Q: What does r²SCAN give for Sc₄Si₃ (No. 220)?
A: The minimum scandium–silicon bond distance d_min is 2.71 Å.